hybrid DFT (HSE06) run on chalcopyrite AgInS2 (space group I-42d, No. 122) finished: net spin moment = 0.00 μ_B/atom
DFT (r2SCAN) run on HgO (space group I4/mmm) finished: net spin moment = 0.00 μ_B/atom